Calculated properties

## Na6LaLuAs4 [C2/m]
hybrid DFT (HSE06) results
calculated band gap: 1.42 eV

## molybdenite (MoS2) [P63/mmc], Cu_Mo, 25% Cu substitution
r2SCAN+D3(BJ) results
lattice constant a: 3.190 Å
lattice constant c: 12.14 Å
mean distance from the doped site to its 6 nearest neighbours: 2.298 Å
change in volume per atom: -0.357 %

## Sr4Ni4Sn7Si [Cm]
SevenNet-0 (machine-learned potential) results
bulk modulus: 59 GPa

## Ge10Si3C3 [P3m1], neutral Si vacancy (next to 4 Ge), 48-atom cell, from the pure elements
DFT (r2SCAN) results
remark: doubtful: a label or description may not fit the structure that was computed
formation energy: 0.74 eV

## CsClF (110) surface [I4/mmm], slab thickness = 9.0 Å
SOGGA results
electron affinity: 2.65 eV

## Ca5Ir2Bi [Fmmm], Ir_Ca[0] (14-fold site), 32 atoms/cell
DFT (r2SCAN) results
mean outward shift of the defect site's first shell of neighbours: -0.145 Å
largest shift of a host atom: 0.503 Å

## Ti6PdSn [Pm-3], V_Ti[0], 32 atoms/cell
DFT (r2SCAN) results
mean outward shift of the defect site's first shell of neighbours: -0.014 Å
largest shift of a host atom: 0.273 Å

## Bi2Si3O9 [P63/m], Rh_Bi, site fraction 1/4
DFT (PBEsol) results
substitution energy: 4.00 eV

## Ba2GaAsO [P-1], Ga_i[0], 30 atoms per supercell, pure elements as reference
DFT (PBEsol) results
formation energy: 1.31 eV

## Ni3Au3Te8 [R-3m], In_Au (6-fold site), site fraction 1/6
SOGGA results
substitution energy: -0.12 eV

## FeCo6Pd (11-20) surface [P3m1], slab thickness = 5.0 Å
HSE12 results
remark: doubtful: the run may have ended in a false, metastable or unconverged electronic or spin state
magnetic moment: 1.96 μB/atom

## Sr2CoO2Cl2 [I4/mmm], Fe substituting for Co, 1 in 5
r2SCAN+rVV10 results
net spin moment of the cell: 14.88 μB
largest spin moment on one atom: 3.515 μB

## Mo4WAl [C2/m]
SevenNet-0 (machine-learned potential) results
transverse speed of sound in a polycrystal: 1.535 km/s
elastic Debye temperature: 207.0 K

## La2PbI2 [P-3m1]
rVV10 results
lowest optical phonon at the zone centre (negative if imaginary): 52.39 cm⁻¹

## Ba3AlN3 (0001) surface [P63/m], slab thickness = 11.1 Å
DFT (r2SCAN) results
mean distance to the nearest neighbour: 2.188 Å
distance between the film's outermost nuclei: 8.425 Å
shortest distance between two atoms: 1.845 Å

## TiW3N4 [Imm2]
DFT (r2SCAN) results
formation energy: -0.71 eV/atom

## HfRhCoGa [F-43m]
MS0 results
magnetic moment: 0.25 μB/atom

## Zr2NiP2 (10-10) surface [P63/mmc], slab thickness = 9.7 Å
DFT (LDA) results
calculated band gap: 0.00 eV

## tetragonal CsO2, K_Cs, site fraction 1/8
DFT (PBEsol) results
density of states within about 0.4 eV of the Fermi level: 1.405 states/eV per atom

## BaRhCu2, (11-20) thin film, thickness ≈ 8 Å, indices referred to the ordered cell, Ni substituted for the outermost Cu
DFT (r2SCAN) results
density of states within about 0.2 eV of the Fermi level: 0.771 states/eV per atom
spin polarisation near the Fermi level: -46.87 %
largest spin moment on one atom: 0.668 μB

## Mg2Rh2Al [P4/mbm], V_Mg[0], 40 atoms/cell
DFT (r2SCAN) results
mean outward shift of the defect site's first shell of neighbours: -0.015 Å
largest shift of a host atom: 0.197 Å

## Ti2PdNi2 (100) surface [P4/mbm], slab thickness = 10.1 Å
MACE-MPA-0 (machine-learned potential) results
surface energy: 2.04 J/m2

## W2Al5 [P4/mbm], V_Al[0] (site 2 of 2), 42 atoms/cell
DFT (PBEsol) results
remark: doubtful: a label or description may not fit the structure that was computed
density of states within about 0.4 eV of the Fermi level: 0.472 states/eV per atom

## Rb2AgNbS4 [Fddd], (010) surface, 16.9 Å film
rev-vdW-DF2 results
electron affinity: 3.41 eV